DFT results

Crystal, Symmetry, Method, Remark, Relative energy taking the Pmm2 atomic ordering with 44% unlike-species pairs as zero [meV per atom]
CrMoW2C4, "Cm, monoclinic", SCAN, doubtful: it includes the strain energy of another functional's geometry, -3.690